DFT results

formula; symmetry; method; mean atomic volume [Å³/atom]
GaInAsSb; Pmm2, no. 25; PET-OMAD-S (machine-learned potential); 28.4